First-principles data

[DFT (r2SCAN)] Ga2GeSe (No. 122): piezoelectric stress coefficient e33 maximized over crystal orientation = 0.51 C m⁻², maximum longitudinal piezoelectric strain coefficient = 5.6 pC/N, maximum shear piezoelectric coefficient d = 10.0 pC/N, unsigned hydrostatic piezo coefficient dh = 0.0 pC/N, max. longitudinal piezo voltage constant g = 38.4 mV m/N, largest electromechanical coupling k_t² = 1.5 %
[DFT (r2SCAN)] CaTi2O5 (No. 55): maximum phonon wavenumber = 848 1/cm, centroid of the phonon DOS = 377 1/cm, Debye temperature ΘD based on the mean phonon frequency ⟨ω⟩ = 723 K, largest phonon DOS gap = 9 1/cm, zero-point energy (ZPE) = 70.1 meV/atom, gravimetric heat capacity at constant volume (298 K) = 0.693 J/g·K
[DFT (r2SCAN)] ScAl2CON (No. 166), evaluated at temperature T = 300 K: lattice thermal conductivity = 29 W/m·K, isotopically pure lattice thermal conductivity = 29 W/m·K, lattice thermal conductivity at a grain size of 100 nm = 15 W/m·K, lattice thermal diffusivity = 11 mm²/s, constant-volume heat capacity = 2.52 MJ/(m³ K), Cv-weighted anharmonic phonon linewidth as % of frequency = 0.91
[DFT (r2SCAN)] MgScRhO4 (Imma) (remark: without LO-TO splitting): highest Γ-point phonon frequency = 647 1/cm
[DFT (r2SCAN)] PdRhO2 (No. 166): percent change in lattice parameter a per 1% change in volume = 0.46, % change in c per 1% change in cell volume = 0.08
[DFT (r2SCAN)] Li3VO4 (Pnma), at 300 K: frequency at which the normalised accumulated lattice thermal conductivity for 100 nm crystallites reaches 50% = 93 1/cm, frequency at which the normalised accumulated lattice thermal conductivity for 100 nm crystallites reaches 90% = 231 1/cm
[hybrid DFT (HSE06)] CuPdO2 (No. 53): electronic contribution to the dielectric constant = 6.35, refraction index = 2.52, birefringence Δn = 0.229, optical reflectivity at photon energies below Eg = 0.186, αe = 7.07 Å³ per formula unit
[hybrid DFT (HSE06)] Mg5Se4S (No. 71): electronic contribution to the dielectric constant = 5.64, refraction index = 2.37, birefringence Δn = 0.003, optical reflectivity at photon energies below Eg = 0.166, αe = 28.9 Å³ per formula unit